Relaxed structures from a DFT study of these cases:
- a Ga dangling bond (backed by three N) with Si in place of the Ga near the interface of Si3N4 on the polar faces of GaN
- a Ga dangling bond (backed by three N) near the interface of Si3N4 on the polar faces of GaN

They can include metastable forms and reference structures, such as a clean host or a free molecule. Learned potentials proposed many of the starting structures, and made any amorphous part.

A periodic cell (Ga74H20N146Si51, charge +1, net moment 1 μB), relaxed in HSE06:
291
Lattice="11.4786 0 0 -0.4415 11.4701 0 -0.2932 -0.2245 23.9293" pbc="T T T"
H 7.243 10.3 0.027
N 10.159 1.23 0.448
N 0.029 6.629 0.539
N 9.182 4.404 0.685
N 6.993 1.965 0.824
N 3.839 2.713 0.838
N 0.761 3.566 0.835
N 6.129 4.98 0.761
N 2.166 8.858 0.842
N 10.537 9.635 0.794
N 4.304 11.087 0.778
N 1.685 0.432 0.872
N 3.055 5.777 0.891
N 8.305 7.357 0.933
N 5.265 8.079 0.905
N 7.416 10.401 1.015
Ga 8.739 2.499 1.251
Ga 9.229 10.971 1.319
Ga 0.401 1.682 1.36
Ga 5.69 3.174 1.41
Ga 10.95 4.876 1.412
Ga 4.753 6.262 1.417
Ga 1.778 7.03 1.366
Ga 10.133 7.839 1.351
Ga 0.839 10.181 1.396
Ga 6.529 0.269 1.452
Ga 3.378 0.901 1.454
Ga 2.582 4.082 1.464
Ga 7.844 5.561 1.455
Ga 3.916 9.338 1.497
Ga 6.999 8.614 1.567
N 0.352 1.744 3.344
N 8.796 2.506 3.276
N 10.965 4.835 3.339
N 10.104 7.847 3.319
N 9.218 10.937 3.305
N 6.533 0.195 3.41
N 3.478 0.948 3.409
N 5.653 3.263 3.375
N 2.57 4.001 3.412
N 7.874 5.55 3.381
N 4.816 6.318 3.392
N 1.69 7.091 3.358
N 3.909 9.365 3.42
N 0.812 10.121 3.373
N 7.002 8.614 3.473
Ga 1.683 0.451 3.976
Ga 10.087 1.237 3.987
Ga 7.012 1.997 3.955
Ga 3.902 2.735 4.026
Ga 0.801 3.514 3.99
Ga 9.21 4.269 3.979
Ga 6.102 5.031 4.021
Ga 3.024 5.808 3.975
Ga -0.053 6.603 4.015
Ga 8.35 7.334 4.018
Ga 2.122 8.862 4.023
Ga 10.527 9.647 3.978
Ga 7.455 10.428 4.011
Ga 5.229 8.084 4.061
Ga 4.344 11.157 4.058
N 7.009 1.987 5.938
N 9.213 4.274 5.939
N 10.526 9.649 5.947
N 1.69 0.456 5.96
N 10.089 1.222 5.96
N 3.903 2.743 5.984
N 0.809 3.516 5.954
N 6.114 5.034 5.968
N 3.022 5.807 5.951
N -0.067 6.585 5.969
N 8.342 7.345 5.965
N 5.226 8.097 6
N 2.129 8.877 5.978
N 7.454 10.415 5.971
N 4.343 11.16 6.008
Ga 6.559 0.209 6.6
Ga 3.447 0.966 6.615
Ga 0.379 1.732 6.588
Ga 8.763 2.493 6.583
Ga 5.676 3.245 6.589
Ga 2.58 4.027 6.588
Ga 10.977 4.792 6.581
Ga 7.882 5.554 6.562
Ga 4.783 6.301 6.599
Ga 1.712 7.087 6.591
Ga 10.101 7.878 6.602
Ga 7.003 8.626 6.579
Ga 3.894 9.372 6.614
Ga 0.808 10.151 6.613
Ga 9.214 10.912 6.612
N 5.672 3.236 8.549
N 10.992 4.79 8.546
N 7.881 5.565 8.505
N 1.717 7.093 8.541
N 6.997 8.632 8.531
N 6.545 0.195 8.572
N 3.441 0.969 8.585
N 0.387 1.732 8.571
N 8.768 2.492 8.554
N 2.579 4.019 8.562
N 4.787 6.289 8.553
N 10.11 7.905 8.56
N 3.89 9.36 8.559
N 0.813 10.155 8.601
N 9.217 10.917 8.593
Ga 9.203 4.304 9.124
Ga -0.051 6.601 9.136
Ga 8.332 7.355 9.121
Ga 5.233 8.084 9.143
Ga 1.696 0.454 9.238
Ga 10.102 1.232 9.171
Ga 6.996 1.978 9.187
Ga 3.905 2.752 9.212
Ga 0.832 3.512 9.183
Ga 6.128 5.019 9.157
Ga 3.013 5.804 9.197
Ga 2.133 8.864 9.221
Ga 7.441 10.4 9.195
Ga 4.315 11.142 9.179
Ga 10.545 9.675 9.287
N 8.343 7.375 11.037
N 9.204 4.335 11.051
N 6.142 4.981 11.111
N 2.988 5.787 11.148
N -0.053 6.605 11.06
N 5.24 8.052 11.083
N 4.25 11.106 11.122
N 10.216 1.276 11.185
N 7.029 1.956 11.161
N 3.91 2.752 11.171
N 0.802 3.402 11.243
N 2.129 8.857 11.184
N 7.445 10.416 11.172
N 1.603 0.53 11.284
N 10.553 9.734 11.33
Ga 6.467 0.162 11.724
Si 0.373 1.734 11.745
Ga 8.796 2.573 11.707
Ga 10.954 4.849 11.66
Ga 7.869 5.623 11.72
Ga 4.793 6.247 11.708
Ga 10.089 7.875 11.736
Ga 7 8.589 11.708
Ga 5.687 3.213 11.78
Ga 1.672 7.056 11.821
Ga 3.923 9.285 11.759
Ga 3.473 0.981 11.877
Ga 2.627 4.033 11.932
Ga 9.148 10.99 11.902
Ga 0.9 10.096 12.04
H 3.628 1.081 13.451
N 6.106 0.029 13.556
N 8.975 2.938 13.55
N 10.807 5.185 13.583
N 8.089 5.76 13.631
N 5.012 6.09 13.601
N 9.993 7.801 13.628
N 6.982 8.266 13.593
N 1.396 7.13 13.738
N 4.053 8.675 13.743
N 2.95 4.27 13.796
N 9.038 -0.009 13.935
N 5.579 3.121 13.877
H -0.011 4.518 14.015
N 1.557 9.812 13.954
H 6.546 3.383 14.099
Si 9.165 4.565 14.081
H 4.26 9.604 14.137
Si 8.398 7.404 14.155
Si 5.492 7.599 14.196
Si -0.219 6.827 14.268
Si 4.551 4.641 14.364
H 0.476 2.611 14.471
Si 2.38 8.332 14.485
H 9.326 10.966 14.501
Si 5.633 1.343 14.616
Si 6.963 11.174 14.622
Si 8.852 1.712 14.722
N 0.557 3.379 15.132
N 7.281 1.369 15.296
Si 2.178 3.901 15.268
Si 0.892 10.591 15.256
N 1.514 0.803 15.484
N 9.213 4.309 15.741
N 10.671 10.637 15.679
N 3.368 2.734 15.838
N 4.665 0.466 15.902
N 10.116 1.825 15.904
N 5.69 7.642 15.903
N 8.465 7.846 15.857
N 6.59 10.168 15.922
N -0.395 6.773 16.011
N 4.695 4.824 16.089
Si 10.625 3.448 16.169
N 2.8 8.036 16.168
Si -0.096 0.79 16.294
Si 3.019 1.173 16.27
H 9.044 5.086 16.364
N 1.942 5.245 16.391
Si 7.035 8.58 16.44
Si 9.802 7.57 16.9
Si 4.373 7.921 16.9
N 1.291 10.027 16.888
Si 5.275 10.86 16.923
Si 4.527 3.333 16.986
H 6.424 2.06 17.084
Si 3.434 5.387 17.203
Si 0.49 5.741 17.155
Si -0.362 10.184 17.301
N 4.243 9.572 17.514
N 11.076 4.2 17.607
Si 2.51 9.159 17.599
N 5.681 2.35 17.721
H 6.813 6.041 17.841
N 2.58 1.35 17.911
N 10.303 8.9 17.935
N -0.141 0.301 18.005
N 9.402 6.416 18.088
N 4.055 6.692 18.097
N 6.838 0.114 18.174
N 3.487 3.995 18.197
N 7.08 8.764 18.15
H 2.06 0.6 18.339
N 0.603 6.739 18.582
H 8.723 2.137 18.723
Si 7.93 5.981 18.799
Si 2.675 2.716 18.937
Si 7.364 10.356 18.879
Si 10.064 3.881 19.049
N 9.658 2.2 19.112
Si 5.887 1.271 19.158
N 8.358 4.416 19.34
N 2.107 8.84 19.327
Si 10.366 0.675 19.424
Si 10.569 6.503 19.376
N 8.977 10.665 19.492
Si 10.105 9.288 19.637
Si 6.502 8.116 19.717
Si 4.276 6.268 19.822
Si 1.603 7.257 19.933
N 4.976 -0.085 19.952
N 1.312 3.021 19.972
N 3.838 2.27 20.096
N 10.937 4.967 20.07
N 5.426 4.892 20.172
N 7.498 6.85 20.246
N 2.564 5.853 20.266
N 9.893 7.764 20.314
N 4.894 7.916 20.264
N 6.641 9.744 20.316
N 6.403 2.47 20.365
Si 7.112 4.036 20.439
N 2.139 0.313 20.498
Si 1.131 4.65 20.613
N -0.027 9.882 20.581
Si 1.718 10.056 20.573
Si 3.774 0.716 20.8
Si 4.899 3.352 20.754
Si 4.782 9.729 20.801
N 10.992 0.926 21.139
Si 1.132 1.592 21.055
H -0.385 10.693 21.101
N 0.694 7.353 21.541
Si 8.691 7.363 21.469
H 0.148 8.212 21.492
N 3.139 9.88 21.666
Si 7.263 10.082 21.915
N 8.372 0.269 22.152
N 7.361 4.296 22.175
N 0.774 4.822 22.321
N 8.199 8.732 22.322
N 4.514 3.623 22.409
N 9.545 6.017 22.358
N 5.53 10.137 22.4
H 7.566 0.816 22.473
N 4.072 0.93 22.473
Si 9.807 1.249 22.506
N 1.674 2.292 22.54
N 10.12 3.024 22.526
H 5.482 6.109 22.56
Si -0.168 6.227 22.64
Si 8.968 4.389 22.837
Si 5.782 4.713 22.937
Si 3.426 2.397 23.046
Si 0.378 3.345 23.042
Si 4.053 10.82 22.955
H 10.175 9.395 23.705
H 5.013 7.91 23.817
H 1.929 8.636 23.751
H 7.96 7.295 23.853

A periodic cell (Ga74H20N146Si51), relaxed in HSE06:
291
Lattice="11.4786 0 0 -0.4415 11.4701 0 -0.2932 -0.2245 23.9293" pbc="T T T"
H 7.245 10.299 0.025
N 10.161 1.23 0.445
N 0.03 6.629 0.537
N 9.184 4.404 0.682
N 6.994 1.964 0.818
N 3.84 2.713 0.836
N 0.763 3.566 0.832
N 6.132 4.98 0.761
N 2.167 8.857 0.839
N 10.539 9.635 0.792
N 4.306 11.086 0.776
N 1.687 0.431 0.862
N 3.057 5.777 0.884
N 8.306 7.358 0.931
N 5.267 8.078 0.904
N 7.418 10.401 1.012
Ga 8.74 2.499 1.252
Ga 9.231 10.971 1.32
Ga 0.404 1.681 1.359
Ga 5.692 3.173 1.41
Ga 10.952 4.875 1.412
Ga 4.755 6.261 1.419
Ga 1.781 7.029 1.367
Ga 10.136 7.839 1.353
Ga 0.841 10.181 1.396
Ga 6.53 0.269 1.452
Ga 3.378 0.901 1.453
Ga 2.584 4.082 1.464
Ga 7.846 5.561 1.457
Ga 3.918 9.338 1.498
Ga 7.001 8.614 1.567
N 0.355 1.743 3.337
N 8.798 2.506 3.271
N 10.967 4.835 3.335
N 10.106 7.847 3.317
N 9.22 10.937 3.301
N 6.534 0.195 3.407
N 3.479 0.948 3.404
N 5.655 3.262 3.372
N 2.572 4.001 3.407
N 7.876 5.55 3.38
N 4.817 6.318 3.39
N 1.691 7.091 3.355
N 3.91 9.365 3.417
N 0.814 10.122 3.368
N 7.004 8.613 3.471
Ga 1.684 0.451 3.981
Ga 10.09 1.237 3.99
Ga 7.014 1.997 3.96
Ga 3.902 2.734 4.029
Ga 0.803 3.513 3.993
Ga 9.212 4.268 3.982
Ga 6.104 5.03 4.024
Ga 3.025 5.807 3.982
Ga -0.052 6.602 4.019
Ga 8.352 7.334 4.022
Ga 2.122 8.862 4.027
Ga 10.53 9.648 3.982
Ga 7.457 10.428 4.014
Ga 5.23 8.084 4.064
Ga 4.345 11.158 4.061
N 7.01 1.987 5.936
N 0.81 3.515 5.947
N 9.215 4.274 5.936
N 3.022 5.807 5.95
N 10.527 9.649 5.944
N 1.69 0.457 5.954
N 10.091 1.223 5.952
N 3.904 2.744 5.981
N 6.116 5.034 5.967
N -0.066 6.584 5.966
N 8.344 7.345 5.964
N 5.228 8.097 5.999
N 2.13 8.877 5.976
N 7.456 10.416 5.968
N 4.343 11.161 6.005
Ga 6.56 0.21 6.605
Ga 3.444 0.967 6.623
Ga 0.38 1.733 6.602
Ga 8.767 2.491 6.59
Ga 5.675 3.244 6.595
Ga 2.577 4.025 6.599
Ga 10.98 4.789 6.59
Ga 7.885 5.553 6.568
Ga 4.783 6.3 6.604
Ga 1.712 7.087 6.598
Ga 10.104 7.878 6.607
Ga 7.005 8.627 6.585
Ga 3.894 9.373 6.618
Ga 0.809 10.155 6.623
Ga 9.217 10.916 6.62
N 8.77 2.493 8.549
N 5.673 3.236 8.548
N 10.994 4.787 8.543
N 7.881 5.565 8.506
N 1.716 7.093 8.541
N 6.998 8.633 8.531
N 6.545 0.196 8.57
N 3.439 0.969 8.581
N 0.39 1.731 8.56
N 2.577 4.018 8.559
N 4.787 6.29 8.554
N 10.111 7.904 8.558
N 3.891 9.36 8.558
N 0.814 10.159 8.598
N 9.219 10.92 8.587
Ga 9.208 4.301 9.131
Ga -0.053 6.595 9.142
Ga 8.334 7.355 9.125
Ga 5.233 8.085 9.147
Ga 10.116 1.238 9.206
Ga 7.002 1.979 9.192
Ga 3.9 2.751 9.216
Ga 0.831 3.497 9.23
Ga 6.129 5.018 9.161
Ga 3.009 5.799 9.203
Ga 2.129 8.868 9.225
Ga 7.447 10.405 9.199
Ga 4.312 11.146 9.182
Ga 1.688 0.464 9.279
Ga 10.547 9.68 9.29
N 8.342 7.376 11.04
N 9.204 4.336 11.055
N 6.142 4.982 11.112
N -0.057 6.606 11.063
N 5.241 8.051 11.085
N 4.255 11.105 11.121
N 10.206 1.279 11.174
N 7.025 1.957 11.161
N 3.908 2.756 11.171
N 0.804 3.412 11.235
N 2.989 5.789 11.151
N 2.129 8.856 11.185
N 7.447 10.415 11.171
N 1.618 0.523 11.275
N 10.552 9.733 11.322
Ga 6.469 0.162 11.721
Ga 8.812 2.559 11.706
Ga 10.972 4.83 11.657
Ga 7.873 5.619 11.718
Ga 4.79 6.244 11.708
Ga 10.092 7.881 11.734
Ga 7.003 8.594 11.709
Ga 5.682 3.211 11.777
Ga 1.669 7.057 11.818
Ga 3.922 9.286 11.754
Ga 3.455 0.98 11.871
Ga 2.594 4.023 11.928
Ga 9.161 11.019 11.886
Si 0.366 1.721 12.01
Ga 0.905 10.132 12.022
H 3.701 1.099 13.449
N 6.102 0.012 13.554
N 8.927 2.948 13.556
N 10.799 5.184 13.585
N 8.084 5.768 13.632
N 5.011 6.087 13.603
N 9.993 7.804 13.629
N 6.979 8.269 13.595
N 1.394 7.128 13.739
N 4.053 8.67 13.743
N 2.945 4.267 13.797
N 9.024 -0.004 13.938
N 5.575 3.119 13.874
H -0.02 4.519 14.016
N 1.563 9.813 13.956
H 6.544 3.374 14.094
Si 9.153 4.567 14.079
H 4.261 9.602 14.131
Si 8.397 7.407 14.15
Si 5.491 7.596 14.193
Si -0.223 6.823 14.263
H 0.446 2.652 14.392
Si 4.546 4.635 14.359
Si 2.377 8.333 14.48
H 9.323 10.976 14.491
Si 5.613 1.334 14.596
Si 6.957 11.174 14.622
Si 8.84 1.711 14.716
N 0.55 3.365 15.133
Si 0.892 10.593 15.25
N 7.262 1.366 15.293
Si 2.167 3.887 15.262
N 1.523 0.795 15.512
N 9.213 4.317 15.743
N 10.67 10.64 15.674
N 3.367 2.73 15.844
N 4.66 0.459 15.905
N 10.096 1.825 15.913
N 5.689 7.638 15.903
N 8.465 7.847 15.856
N 6.586 10.165 15.924
N -0.395 6.774 16.011
N 4.697 4.821 16.088
Si 10.621 3.445 16.159
N 2.8 8.031 16.167
Si -0.096 0.799 16.274
Si 3.021 1.169 16.279
H 9.059 5.101 16.362
N 1.941 5.235 16.394
Si 7.033 8.579 16.436
Si 9.803 7.572 16.895
Si 4.372 7.918 16.897
N 1.283 10.014 16.888
Si 5.27 10.857 16.917
Si 4.528 3.331 16.982
H 6.41 2.043 17.068
Si 0.488 5.736 17.148
Si 3.434 5.382 17.198
Si -0.367 10.19 17.293
N 4.241 9.568 17.518
N 11.071 4.198 17.604
Si 2.507 9.154 17.593
N 5.682 2.345 17.719
H 6.81 6.043 17.842
N 2.59 1.346 17.926
N 10.3 8.905 17.932
N -0.143 0.305 17.999
N 9.4 6.42 18.087
N 4.054 6.688 18.096
N 7.081 8.761 18.149
N 6.841 0.111 18.173
N 3.493 3.994 18.201
H 2.034 0.609 18.331
N 0.603 6.736 18.58
H 8.745 2.132 18.667
Si 7.93 5.983 18.796
Si 2.675 2.718 18.939
Si 7.366 10.353 18.875
Si 10.064 3.88 19.043
N 9.652 2.199 19.118
Si 5.898 1.269 19.151
N 8.357 4.418 19.337
N 2.108 8.838 19.328
Si 10.367 0.676 19.416
Si 10.568 6.504 19.371
N 8.977 10.665 19.494
Si 10.108 9.289 19.632
Si 6.502 8.116 19.714
Si 4.274 6.267 19.816
Si 1.602 7.256 19.93
N 4.979 -0.078 19.953
N 1.305 3.021 19.968
N 3.822 2.281 20.116
N 10.933 4.968 20.069
N 5.426 4.894 20.173
N 7.499 6.851 20.245
N 2.563 5.852 20.266
N 9.896 7.765 20.312
N 4.895 7.916 20.263
N 6.64 9.744 20.314
N 6.399 2.471 20.362
Si 7.112 4.037 20.434
N 2.14 0.311 20.504
Si 1.127 4.65 20.609
N -0.026 9.882 20.581
Si 1.719 10.055 20.571
Si 3.774 0.721 20.799
Si 4.898 3.355 20.755
Si 4.783 9.731 20.797
N 10.992 0.927 21.136
Si 1.133 1.593 21.052
H -0.384 10.693 21.098
N 0.694 7.353 21.542
Si 8.692 7.364 21.465
H 0.149 8.213 21.491
N 3.142 9.88 21.664
Si 7.264 10.082 21.912
N 8.372 0.269 22.151
N 7.364 4.294 22.172
N 0.773 4.822 22.318
N 8.2 8.732 22.319
N 4.519 3.624 22.412
N 9.545 6.018 22.357
N 5.532 10.138 22.397
H 7.569 0.812 22.482
N 4.074 0.929 22.474
Si 9.809 1.249 22.503
N 1.676 2.295 22.537
N 10.122 3.025 22.524
H 5.49 6.109 22.56
Si -0.168 6.228 22.639
Si 8.97 4.389 22.835
Si 5.787 4.713 22.938
Si 3.428 2.398 23.044
Si 0.379 3.346 23.04
Si 4.055 10.82 22.954
H 1.931 8.635 23.749
H 10.177 9.394 23.703
H 5.014 7.908 23.816
H 7.963 7.294 23.851
